amorphous In-Ga-Zn oxide (In:Ga:Zn = 5:1:6), In atom (with a share of the trapped electrons; neighbours O at 2.20, 2.23 and 2.25 Å; nearest metal Zn at 2.72 Å; 1.54 Å from the defect) at an O vacancy (charge 0; the missing O was bonded to 3 In and 1 Zn; nearest metals In at 1.5 Å, Zn at 1.8 Å, In at 2.3 Å, In at 2.9 Å and Zn at 3.3 Å)
functional: DFT-r2SCAN
remark: not checked against measurements; a learned potential made the glass; with the core hole its sign may differ
initial-state chemical shift of the In 1s binding energy from its mean in the defect-free film: 0.64 eV
initial-state ΔBE(In 1s) vs. the same atom without the defect: 0.28 eV

amorphous Si3N4 with surface densities of 4.3 NH2 and 4.3 NH per nm², reaction N-H* + AlMe2(OiPr) → N-AlMe2* + iPrOH (AlMe2(OiPr) = isopropoxodimethylaluminium), 1.16 nm² supercell, gas pressure 10 Pa
functional: transition-state theory on ωB97M-V//r2SCAN+rVV10
remark: r2SCAN+rVV10 missed its lab check on sticking probabilities; a lower path may exist; its edge-sharing tetrahedra may be unusually reactive; one patch of a glass that a learned potential made; the slab has a lower form
activation energy for reaction out of the adsorbed state from the Arrhenius equation at 250 °C: 0.70 eV
log10 of the rate constant from the adsorbed state in s⁻¹ at 250 °C: 5.7
log kb (base 10, backward reaction, s⁻¹) at 250 °C: 9.4
log10 of the reactive uptake coefficient at 250 °C: 0.0

the gas-phase reaction Ti(MeCp)(OiPr)3 → Ti(MeCp)(OiPr)2 + OiPr
functional: PBE0-D3(BJ)
d(Ti-O) to the leaving ligand in the reactant: 1.832 Å
summed Wiberg-Mayer bond order to the departing ligand: 0.90
relaxed bond stiffness (inverse compliance) of the bond being cleaved: 302 N/m
net charge on the dissociating ligand in the undissociated reactant from Bader analysis: -0.60 e
vertical electronic dissociation energy (unrelaxed fragments): 414 kJ/mol

gaseous MoHF3, name: trifluorohydridomolybdenum
functional: B2GP-PLYP-D3(BJ)//ωB97X-D3(BJ)
remark: not checked against measurements
vertical ionization potential: 9.83 eV
adiabatic IP: 9.50 eV
E(neutral) − E(anion) with both at the neutral equilibrium geometry: 0.45 eV
adiabatic electron affinity Eea: 1.43 eV
E(neutral) − E(anion) at the anion's equilibrium geometry: 2.51 eV

perovskite BaSnO3, (111) film at 0% biaxial strain, space group R-3c, pseudocubic axes a ≤ b ≤ c, single domain at 0 K and fixed strain
functional: DFT (LDA)
remark: not checked against measurements; its symmetry isn't settled
relative permittivity normal to the film between −1 and +1 MV/cm: 20.8
induced out-of-plane polarisation at a field of 1 MV/cm: 1.75 μC/cm2
energy stored per unit volume at a through-thickness field of 1 MV/cm: 0.87 J/cm³

the gas-phase reaction Hf(N(CH3)2)4 + SiH3NHSiH3 → Hf(N(SiH3)2)(N(CH3)2)3 + HN(CH3)2, second reactant: a molecular model of an imide bridge; surface modeled: silicon nitride
functional: r2SCAN-D4//ωB97X-D3(BJ)
remark: not checked against measurements
ΔH_rxn at 298 K: -31.6 kJ/mol

parallel bilayer of HfS2 on H-MoTe2 with its upper layer shifted 5/6 of the cell's long diagonal from AbA AbC stacking, sites lettered from the bottom, anions in capitals, strained to a common lattice, AbA BcA is at 1/3
functional: r2SCAN+rVV10
remark: not checked against measurements; rough, as the gap is nearly or fully closed
energy difference ΔE with respect to the AbA BcA stacking order: 54.29 meV per unit cell
vertical distance between the nearest atomic planes of adjacent layers: 3.642 Å
out-of-plane potential difference (top minus bottom, in vacuum): -162.1 mV

the aqueous cleavage of the Si-Si bond of Si(OH)3-SiH2OH (a cluster model of silicon) by OH⁻, 3 further explicit waters, etchant at 1 mol/L, associative path
functional: LC-ωPBE-D3(BJ)/SMD//B3LYP-D4
remark: this method missed its lab check; the change with temperature is unreliable
log₁₀(k_TST/s⁻¹) per bond (80 °C, [etchant] = 1 M): 4.5